Calculated properties

formula, case, functional, remark, quadrupole coupling C_Q of ¹⁷O [MHz]
amorphous form of InGaZnO4, "O atom (bonded to 2 In and 2 Ga; 3.22 Å from the defect) at interstitial H (charge -1; as H on metal; nearest metals Ga at 1.6 Å, In at 2.5 Å, In at 2.8 Å, In at 3.1 Å and Ga at 3.2 Å)", LAK on r2SCAN geometries, such values missed their lab check; a learned potential made the glass; usually not the lowest form at this charge, 3.50